First-principles data

Pd3AuSn6 (R-3m), (11-20)-oriented surface, 8.8 Å thick layer; TM; work function Φ 4.45 eV
KHO (P21/c), cesium incorporated on the potassium sublattice, sublattice concentration 1/24; HSE (remark: doubtful: the cells may differ in a second way, such as a distortion that only some of them made, so their differences needn't come from the stated change); a-axis length 5.776 Å; cell parameter along the c axis 7.975 Å; relative change in volume per atom 1.412 %
Bi4Al3GaO12 (P2); r²SCAN; average bond length from Ga to its 4 closest atoms 1.855 Å; average bond length from Al to its 4 closest atoms 1.781 Å
CuMnTe2 (P-4m2); optPBE-vdW; N(E) within ~0.4 eV of EF 0.447 states/eV per atom; degree of spin polarisation around EF 73.20 %; largest local magnetic moment (spin contribution) 3.911 μB